First-principles data

| crystal | symmetry | case | functional | magnetic moment of the nickel atom on the lattice site closest to the fault [Bohr magnetons] | μ(Ni) far from the fault [Bohr magnetons] |
|---|---|---|---|---|---|
| platinum (Pt) | Fm-3m, #225 | Pt-site Ni at the (111) ISF | DFT (r2SCAN) | 1.25 | 1.25 |